First-principles data

When Sr4RhCuZn2 (P-6m2) is calculated with r2SCAN+rVV10, the bandwidth of hyperbolic dispersion is 0.00 eV and the average imaginary part of the interband relative permittivity (800–2500 nm) is 26. We ran r2SCAN+rVV10 on BaSrPtAl (R3m) and found that its bandwidth of hyperbolic dispersion is 0.00 eV and its average imaginary part of the interband relative permittivity (800–2500 nm) is 31.